DFT results

PdAgRb2Cl6 (No. 225) was studied in r²SCAN+rVV10, where its calculated density equals 3.97 g/cm3, its cohesive energy of the solid equals 3.13 eV/atom and its density of states at the Fermi level equals 0.171 per eV per atom. Co2PaSi2 (No. 139) was studied in r²SCAN, where its calculated density equals 9.28 g/cm3, its formation energy with respect to competing phases equals -89 meV per atom, its cohesive energy of the solid equals 5.74 eV/atom and its density of states at the Fermi level equals 0.49 per eV per atom.